First-principles data

an O vacancy with added NH near the interface of amorphous Al2O3 on β-Ga2O3(-201), 1.1 Å into the amorphous Al2O3 from interface 1 / HISS (remark: one site in one model; a lower structure may be missing; not checked against measurements) / binding energy (positive if bound) relative to a free NH radical (Fermi level at mid-gap of β-Ga2O3) 4.04 eV